DFT results

PuBi [Fm-3m] by LDA (remark: not the ground state) => atomic volume 30.3 Å³ per atom
Y8O5N [C222] by TM => computed band gap 0.00 eV
BaNiO₃ [P6₃mc], P-on-Ni substitution, 16.7% P-doped by GGA-PBEsol => computed gap between the highest occupied and lowest unoccupied levels 0.000 eV
Ca$_{2}$AuCuP$_{2}$ [P$\bar{6}$m2], neutral gold antisite on the calcium site (Au$_{\mathrm{Ca}}$), 24-atom simulation cell by HSE (remark: doubtful: the average over energy may be far from the value at the Fermi level itself, and can even change the other way) => density of electronic states g(E) within roughly 0.4 eV on either side of the Fermi level 0.087 states/eV per atom
tilasite (CaMgAsO$_{4}$F), phosphorus-on-oxygen substitution (P$_{\mathrm{O}}$) (3-fold site), doped with 12.5% phosphorus by evGW@r2SCAN (remark: doubtful) => computed largest E$_{g}$ near the Fermi energy 3.176 eV
WMoGe2Si2 [P4/mmm] by HSE => computed band gap 0.00 eV
Ni$_{3}$CuSn$_{3}$ [Cm], (010)-oriented surface, 10.1 Å thick by GGA-PBEsol => workfunction 4.56 eV
MgS$_{2}$C$_{2}$O$_{6}$F$_{6}$ [R$\bar{3}$] by vdW-DF-cx => computed band gap 7.25 eV
B11 TiAu [P4/nmm], Sn substituting for Ti, 1 in 16 by GGA-PBEsol => density of electronic states g(E) within roughly 0.4 eV on either side of the Fermi level 0.600 states/eV per atom
Li$_{2}$IrSi$_{3}$ [P6$_{3}$/mmc], (10$\bar{1}$0)-oriented surface, 4.3 Å thick by r2SCAN+SOC (remark: doubtful: it includes the strain energy of another functional's geometry) => surface energy γ 0.96 J/m2
Ti$_{2}$Mo$_{2}$S$_{5}$Se$_{3}$ [P3m1], neutral selenium vacancy (V$_{\mathrm{Se}}$) (site 1 of 3), 36-atom simulation cell by r2SCAN+D3(BJ) => mean outward NN displacement Δr around the defect 0.009 Å, maximum host-atom displacement 0.086 Å
Sc6WSi7 [C2/c], far pair by MS-B86bl (remark: doubtful: the average over energy may be far from the value at the Fermi level itself, and can even change the other way) => density of electronic states g(E) within roughly 0.4 eV on either side of the Fermi level 0.472 states/eV per atom